PET-OMat-S (machine-learned potential) predicts that ZnSiN2 (P3m1) (external pressure of 5 GPa) has an enthalpy with the R3m phase taken as zero of 7.08 meV/atom.